Computed values

According to r2SCAN+U, Na2 Ni1 O4 Ti1 in Pbcm has a magnetization M of 0.0 μ_B/atom.